Simulation summary

[r2SCAN with HSE06 band edges] Si (110) contacted by HfSi2, with Au segregation (remark: this method failed its lab check): n-type Schottky barrier = 0.54 eV, p-type Schottky barrier = 0.58 eV
[r2SCAN+rVV10 with HSE06 band edges] As2Te3 (100) [C2/m] with a Nb2AlC (0001) [P6_3/mmc] overlayer (remark: this method failed a lab check: a barrier's change between two metals on one substrate): n-type Schottky barrier = 0.52 eV, p-type Schottky barrier = 0.14 eV
[r2SCAN+rVV10 with HSE06 band edges] P63/mmc C(0001) on P-3m1 La2O3(0001) (remark: this method failed a lab check: a barrier's change between two metals on one substrate): n-type Schottky barrier = 3.95 eV, p-type Schottky barrier = 1.33 eV
[r2SCAN with HSE06 band edges] H-terminated diamond (001) contacted by Nb3Sn (remark: this method failed its lab check): n-type Schottky barrier = 4.89 eV, p-type Schottky barrier = 0.40 eV
[r2SCAN with HSE06 band edges] CdS (10-10) contacted by IrSn2 (remark: this method failed its lab check): n-type Schottky barrier = 0.13 eV, p-type Schottky barrier = 2.03 eV
[r2SCAN with HSE06 band edges] CaGe on SiGe(110): n-type Schottky barrier = 0.68 eV, p-type Schottky barrier = 0.35 eV
[r2SCAN+rVV10 with HSE06 band edges] I4/mmm In(001) on Pca21 HfO2(100) (remark: this method failed a lab check: a barrier's change between two metals on one substrate): n-type Schottky barrier = 1.49 eV, p-type Schottky barrier = 4.55 eV
[r2SCAN with HSE06 band edges] AlN (000-1) contacted by ScB2 (remark: this method failed its lab check): n-type Schottky barrier = 0.67 eV, p-type Schottky barrier = 4.94 eV
[r2SCAN+rVV10 with HSE06 band edges] CdO (100) [Fm-3m] with a HfIr3 (110) [Pm-3m] overlayer (remark: this method failed a lab check: a barrier's change between two metals on one substrate): n-type Schottky barrier = -1.15 eV, p-type Schottky barrier = 2.03 eV
[r2SCAN with HSE06 band edges] Ge (001) contacted by Cr3Ga (remark: this method failed its lab check): n-type Schottky barrier = 0.60 eV, p-type Schottky barrier = 0.05 eV
[r2SCAN with HSE06 band edges] Ge (111) contacted by Ta3Au (remark: this method failed its lab check): n-type Schottky barrier = 0.57 eV, p-type Schottky barrier = 0.08 eV
[r2SCAN with HSE06 band edges] BAs (001) contacted by Er3Si5 (remark: this method failed a lab check: a barrier's change between two contacts on one III–V crystal; this method failed a lab check: a barrier's change between two nitrides or other such compounds on Si or Ge; 4f levels left out): n-type Schottky barrier = 1.25 eV, p-type Schottky barrier = 0.51 eV
[r2SCAN+rVV10 with HSE06 band edges] LaAlO3 (11-20) [R-3c] with a Pt2B (0001) [P6_3/mmc] overlayer (remark: this method failed a lab check: a barrier's change between two metals on one substrate): n-type Schottky barrier = 1.83 eV, p-type Schottky barrier = 3.41 eV
[r2SCAN+rVV10 with HSE06 band edges] I4/mmm TaNi2(001) on Fm-3m BaO(100) (remark: this method failed a lab check: a barrier's change between two metals on one substrate): n-type Schottky barrier = 0.53 eV, p-type Schottky barrier = 2.69 eV
[r2SCAN+rVV10 with HSE06 band edges] Ba2OTe (001) [P4/nmm] with a Ni2In3 (01-11) [P-3m1] overlayer (remark: this method failed a lab check: a barrier's change between two metals on one substrate): n-type Schottky barrier = 0.63 eV, p-type Schottky barrier = 1.79 eV
[r2SCAN with HSE06 band edges] ZnSe (110) contacted by YIr2 (remark: this method failed its lab check): n-type Schottky barrier = 0.75 eV, p-type Schottky barrier = 1.54 eV
[r2SCAN+rVV10 with HSE06 band edges] Al (111) on BeAl2O4 (100): n-type Schottky barrier = 4.09 eV
[r2SCAN+rVV10 with HSE06 band edges] HfO2 (010) [Pbca] with a Pd4S (001) [P-42_1c] overlayer (remark: this method failed a lab check: a barrier's change between two metals on one substrate): n-type Schottky barrier = 2.14 eV, p-type Schottky barrier = 3.87 eV
[r2SCAN with HSE06 band edges] InAlP2 (110) contacted by La2Ni3 (remark: this method failed its lab check): n-type Schottky barrier = 0.78 eV, p-type Schottky barrier = 1.45 eV
[r2SCAN with HSE06 band edges] In2AsP (001) contacted by NbO (remark: this method failed its lab check): n-type Schottky barrier = -0.17 eV, p-type Schottky barrier = 0.92 eV
[r2SCAN with HSE06 band edges] AlGaN2 (000-1) contacted by CuGa2 (remark: this method failed its lab check): n-type Schottky barrier = 1.33 eV, p-type Schottky barrier = 2.85 eV
[r2SCAN with HSE06 band edges] 4H-SiC (000-1) contacted by Cr3Ge (remark: this method failed its lab check): n-type Schottky barrier = 1.18 eV, p-type Schottky barrier = 1.96 eV
[HSE06] interstitial H at the Pt(110)/β-Ga2O3(100) interface, 1.89×10¹⁴ per cm² (remark: a lone dopant may differ; an idealized interface; the same calculation in r2SCAN failed its lab check on Si and Ge): n-type Schottky barrier height = 0.80 eV, hole barrier height = 3.39 eV
[r2SCAN with HSE06 band edges] GaN (0001) contacted by NbRh (remark: this method failed its lab check): n-type Schottky barrier = 0.75 eV, p-type Schottky barrier = 2.40 eV